Computed values

TiNbAlN in P-6m2 was studied in PET-MAD-S 1.6 (machine-learned potential), where its polycrystalline shear modulus in the Voigt-Reuss-Hill approximation equals 103.3 GPa, its polycrystalline Young's modulus (Hill) equals 253.3 GPa, its second-order elastic constant C11 equals 263.1 GPa, its second-order elastic constant C12 equals 62.45 GPa, its second-order elastic constant C13 equals 118.4 GPa and its second-order elastic constant C33 equals 271.4 GPa.